{"compound": "amorphous Al2O3 layer on the ZnO(11-20) substrate", "system": "Al atom (bonded to 5 O at 1.80 to 1.86 Å; 4.7 Å into the amorphous Al2O3 from the interface) in a stack", "method": "r2SCAN ΔSCF on HSE06 geometries", "remark": "atoms' shifts narrowly missed their lab check; one small model of the interface; the frozen core made Al's shifts 12% off in test molecules", "ΔEB(Al 2p) referenced to the average line position inside the a-Al2O3 layer [eV]": -0.36}
{"compound": "Al2O3 on (0001)-oriented Al0.25Ga0.75N", "system": "Al atom (bonded to 3 N at 1.88 to 1.91 Å; 1.9 Å from the defect's centre; 6.0 Å into the Al0.25Ga0.75N from the interface at the Ga face (0001) of Al0.25Ga0.75N) at an N vacancy (charge 0; spin moment 1 μB; 6.1 Å into the Al0.25Ga0.75N from the interface at the N face (000-1) of Al0.25Ga0.75N) in a stack", "method": "r2SCAN ΔSCF on HSE06 geometries", "remark": "atoms' shifts narrowly missed their lab check; one small model of the interface; the glass has partly ordered; the mean of any spin-split line; includes a move of the unpaired electrons, which photoemission may not show; the frozen core made Al's shifts 12% off in test molecules", "defect-induced shift in the Al 2p binding energy of the same atom [eV]": 0.14}
{"compound": "GaInO4Zn", "space_group": "No. 10", "system": "substitutional aluminum impurity at the zinc site paired with a substitutional lithium impurity at the zinc site (AlZn–LiZn), Ga and Zn ordered in rows, charge 0, atom: Al with 5 O at 1.80 to 2.08 Å, part of the defect", "method": "r2SCAN ΔSCF", "remark": "such values missed their lab check, which had only other elements", "Al 2p core-level shift with respect to Al_Ga in the 0 charge state [eV]": 0.22, "Al 2p initial-state CLS vs. Al_Ga (q = 0) [eV]": 0.19, "final-state relaxation contribution to the Al 2p BE shift (reference: Al on the Ga sublattice at charge 0) [eV]": 0.03}
{"compound": "Al2O3 on (0001)-oriented GaN", "system": "Al atom (bonded to 4 O at 1.86 to 2.05 Å; 1.7 Å from the defect's centre; 4.1 Å into the amorphous Al2O3 from the interface at the Ga face (0001) of GaN) at an O vacancy (charge 0; 3.6 Å into the amorphous Al2O3 from the interface at the Ga face (0001) of GaN) in a stack", "method": "PBEsol ΔSCF on HSE06 geometries", "remark": "atoms' shifts narrowly missed their lab check; one small model of the interface; the glass has partly ordered; the frozen core made Al's shifts 12% off in test molecules", "defect-induced shift in the Al 2p binding energy of the same atom [eV]": -0.82, "initial-state Al 2p binding energy shift relative to the same atom in the defect-free structure [eV]": -0.16, "final-state contribution to the Al 2p core-level shift relative to the same atom without the defect [eV]": -0.66}
{"compound": "amorphous Al2O3 sandwiched between TiN(001) electrodes", "system": "Al atom (bonded to 4 O at 1.74 to 1.78 Å; 4.9 Å into the amorphous Al2O3 from the electrode's outer plane) in a stack", "method": "r2SCAN ΔSCF", "remark": "atoms' shifts narrowly missed their lab check; one small model of the interface; the stack has a lower, rebuilt form; the shift's zero is unsure by a few tenths of an eV; the frozen core made Al's shifts 12% off in test molecules", "Al 2p core-electron binding energy shift (ΔCEBE), zeroed at the mean for amorphous Al2O3 lying 3 to 5.5 Å from the metal [eV]": -0.44}
{"compound": "rhombohedral perovskite AlLaO3", "system": "lanthanum–oxygen divacancy (VLa–VO), charge -1, atom: Al with 6 O at 1.86 to 1.95 Å, 3.2 Å from the defect", "method": "r2SCAN ΔSCF", "remark": "such values missed their lab check, which had only other elements", "Al 2p binding energy shift with respect to the pristine bulk [eV]": -0.13, "Al 2p initial-state CLS vs. defect-free bulk [eV]": -0.15, "final-state term of the Al 2p CLS (referenced to the defect-free bulk) [eV]": 0.02}
{"compound": "sapphire (Al2O3)", "system": "substitutional lithium impurity at the aluminum site (LiAl), charge -2, atom: Al with 6 O at 1.88 to 1.94 Å, 2.7 Å from the defect", "method": "r2SCAN ΔSCF", "remark": "such values missed their lab check, which had only other elements", "Al 2p binding energy shift with respect to the pristine bulk [eV]": -1.22, "Al 2p initial-state CLS vs. defect-free bulk [eV]": -1.23, "final-state term of the Al 2p CLS (referenced to the defect-free bulk) [eV]": 0.01}
{"compound": "Al2O3/4H-SiC(0001) interface", "system": "Al atom (bonded to 6 O at 1.74 to 2.07 Å; 5.8 Å into the amorphous Al2O3 from the interface at the C face (000-1) of 4H-SiC) in a stack", "method": "r2SCAN ΔSCF on HSE06 geometries", "remark": "atoms' shifts narrowly missed their lab check; one small model of the interface; the frozen core made Al's shifts 12% off in test molecules", "ΔEB(Al 2p) referenced to the average line position inside the a-Al2O3 layer [eV]": -0.42}
{"compound": "C", "space_group": "Fd-3m", "system": "Al on C's site next to a vacancy of C, charge -3, atom: Al with 6 C at 2.00 Å, part of the defect", "method": "r2SCAN ΔSCF", "remark": "such values missed their lab check, which had only other elements", "Al 2p core-level shift with respect to Al_C in the -1 charge state [eV]": -1.40, "Al 2p initial-state CLS vs. Al_C (q = -1) [eV]": -1.33, "final-state relaxation contribution to the Al 2p BE shift (reference: Al on the C sublattice at charge -1) [eV]": -0.07}
{"compound": "amorphous HfO2 on an amorphous Al2O3 substrate", "system": "Al atom (bonded to 5 O at 1.82 to 1.97 Å; 1.6 Å from the defect's centre; 0.1 Å into the amorphous HfO2 from the interface) at an O vacancy (charge +1; spin moment 1 μB; 1.7 Å into the amorphous HfO2 from the interface) in a stack", "method": "PBEsol ΔSCF on HSE06 geometries", "remark": "atoms' shifts narrowly missed their lab check; one small model of the interface; the mean of any spin-split line; includes a wider rearrangement of the stack; the carrier is trapped on other atoms nearby; the frozen core made Al's shifts 12% off in test molecules; the band offset between the layers probably has the wrong sign", "core-level shift (CLS) of Al 2p from its mean binding energy inside the pristine (defect-free) amorphous Al2O3 [eV]": 0.40}
{"compound": "amorphous Al2O3 on an amorphous In3GaZn2O8 substrate", "system": "Al atom (bonded to 4 O at 1.69 to 1.99 Å; 3.2 Å from the defect's centre; 1.2 Å into the amorphous Al2O3 from the interface) at an O vacancy with added 2 H (charge +4; 0.3 Å into the amorphous In3GaZn2O8 from the interface) in a stack", "method": "HSE06 ΔSCF", "remark": "atoms' shifts narrowly missed their lab check; one small model of the interface; includes a wider rearrangement of the stack; the passivant doesn't stay bonded at the defect; a lower structure may be missing; the frozen core made Al's shifts 12% off in test molecules", "core-level shift (CLS) of Al 2p from its mean binding energy inside the pristine (defect-free) amorphous Al2O3 [eV]": 1.30}
{"compound": "wurtzite OZn", "system": "substitutional aluminum impurity at the zinc site paired with a substitutional lithium impurity at the zinc site (AlZn–LiZn), charge 0, atom: Al with 4 O at 1.76 to 1.80 Å, part of the defect", "method": "PBEsol ΔSCF on r2SCAN geometries", "remark": "such values missed their lab check, which had only other elements", "Al 2p core-level shift with respect to Al_Zn in the +1 charge state [eV]": -0.51}
{"compound": "β-N4Si3", "space_group": "No. 176", "system": "substitutional aluminum impurity at the silicon site paired with an interstitial hydrogen atom (Al_Si–H_i), charge 0, atom: Al with 4 N at 1.80 to 1.92 Å, part of the defect", "method": "HSE06 ΔSCF on r2SCAN geometries", "remark": "such values missed their lab check, which had only other elements", "Al 2p core-level shift with respect to Al_Si in the -1 charge state [eV]": 0.94}
{"compound": "diamond-cubic Ge", "space_group": "Fd-3m", "system": "Al on Ge's site next to interstitial O, at the measured lattice, charge -1, atom: Al with 1 O at 1.69 Å and 3 Ge at 2.41 to 2.43 Å, part of the defect", "method": "PBEsol ΔSCF on r2SCAN geometries", "remark": "such values missed their lab check, which had only other elements; one k-point can split like atoms by about 0.3 eV", "Al 2p core-level shift with respect to Al_Ge in the -1 charge state [eV]": -0.14}
{"compound": "amorphous Al2O3 layer on the SnO(001) substrate", "system": "Al atom (bonded to 5 O at 1.80 to 1.94 Å; 5.2 Å into the amorphous Al2O3 from the interface) in a stack", "method": "HSE06 ΔSCF on HSE06+D3(BJ) geometries", "remark": "atoms' shifts narrowly missed their lab check; one small model of the interface; the frozen core made Al's shifts 12% off in test molecules", "ΔEB(Al 2p) referenced to the average line position inside the a-Al2O3 layer [eV]": 0.34}
{"compound": "amorphous Al2O3 on an amorphous InGa3Zn2O8 substrate", "system": "Al atom (bonded to 4 O at 1.81 to 2.23 Å; 1.6 Å from the defect's centre; 3.7 Å into the amorphous Al2O3 from the interface) at an O vacancy (charge 0; 5.2 Å into the amorphous Al2O3 from the interface) in a stack", "method": "r2SCAN ΔSCF on HSE06 geometries", "remark": "atoms' shifts narrowly missed their lab check; one small model of the interface; the frozen core made Al's shifts 12% off in test molecules", "core-level shift (CLS) of Al 2p from its mean binding energy inside the pristine (defect-free) amorphous Al2O3 [eV]": -0.84}
{"compound": "Al2O3 on arsenic-terminated (001) GaAs", "system": "Al atom (bonded to 2 O at 1.76 to 1.86 Å and 2 As at 2.41 to 2.47 Å; 0.3 Å into the amorphous Al2O3 from the interface) in a stack", "method": "r2SCAN ΔSCF on HSE06 geometries", "remark": "atoms' shifts narrowly missed their lab check; one small model of the interface; the frozen core made Al's shifts 12% off in test molecules", "ΔEB(Al 2p) referenced to the average line position inside the a-Al2O3 layer [eV]": -2.01}
{"compound": "HfZrO4", "space_group": "Pc", "system": "Al on Hf's site next to interstitial H, polar orthorhombic phase, Hf and Zr in alternate (001) planes, charge 0, atom: Al with 6 O at 1.87 to 2.03 Å, part of the defect", "method": "r2SCAN ΔSCF", "remark": "such values missed their lab check, which had only other elements", "Al 2p core-level shift with respect to Al_Hf in the -1 charge state [eV]": 0.00, "Al 2p initial-state CLS vs. Al_Hf (q = -1) [eV]": -0.02, "final-state relaxation contribution to the Al 2p BE shift (reference: Al on the Hf sublattice at charge -1) [eV]": 0.02}
{"compound": "Al2O3 layer on the (001) surface of silicon", "system": "Al atom (bonded to 5 O at 1.78 to 1.97 Å; 1.9 Å into the amorphous Al2O3 from the interface) in a stack", "method": "HSE06 ΔSCF", "remark": "atoms' shifts narrowly missed their lab check; one small model of the interface; the frozen core made Al's shifts 12% off in test molecules", "ΔEB(Al 2p) referenced to the average line position inside the a-Al2O3 layer [eV]": -0.07}
{"compound": "amorphous Al2O3 on monolayer MoS2", "system": "Al atom (bonded to 4 O at 1.72 to 1.79 Å; 5.6 Å into the amorphous Al2O3 from the interface) in a stack", "method": "r2SCAN ΔSCF on HSE06+D3(BJ) geometries", "remark": "atoms' shifts narrowly missed their lab check; one small model of the interface; the frozen core made Al's shifts 12% off in test molecules", "ΔEB(Al 2p) referenced to the average line position inside the a-Al2O3 layer [eV]": -0.09}
{"compound": "Al2O3 on cation-terminated In0.5Ga0.5As(001)", "system": "Al atom (bonded to 4 O at 1.78 to 2.12 Å; 1.7 Å from the defect's centre; 2.0 Å into the amorphous Al2O3 from the interface) at an O vacancy (charge 0; 3.3 Å into the amorphous Al2O3 from the interface) in a stack", "method": "r2SCAN ΔSCF on HSE06 geometries", "remark": "atoms' shifts narrowly missed their lab check; one small model of the interface; the alloy is an ordered stand-in; the frozen core made Al's shifts 12% off in test molecules", "defect-induced shift in the Al 2p binding energy of the same atom [eV]": -0.28}
{"compound": "wurtzite AlN", "space_group": "P63mc", "system": "B on Al's site next to interstitial N, charge -1, atom: Al with 5 N at 1.85 to 2.16 Å, 2.2 Å from the defect", "method": "PBEsol ΔSCF on r2SCAN geometries", "remark": "such values missed their lab check, which had only other elements", "Al 2p binding energy shift with respect to the pristine bulk [eV]": -0.62}
{"compound": "Al2O3 layer on the (001) surface of germanium", "system": "Al atom (bonded to 4 O at 1.70 to 1.87 Å; 1.9 Å into the amorphous Al2O3 from the interface) in a stack", "method": "r2SCAN ΔSCF on HSE06 geometries", "remark": "atoms' shifts narrowly missed their lab check; one small model of the interface; the frozen core made Al's shifts 12% off in test molecules", "ΔEB(Al 2p) referenced to the average line position inside the a-Al2O3 layer [eV]": 0.19}
{"compound": "Al2O3 on indium-terminated (001) InAs", "system": "Al atom (bonded to 5 O at 1.79 to 1.89 Å; 2.9 Å into the amorphous Al2O3 from the interface) in a stack", "method": "r2SCAN ΔSCF on HSE06 geometries", "remark": "atoms' shifts narrowly missed their lab check; one small model of the interface; the frozen core made Al's shifts 12% off in test molecules", "ΔEB(Al 2p) referenced to the average line position inside the a-Al2O3 layer [eV]": -0.40}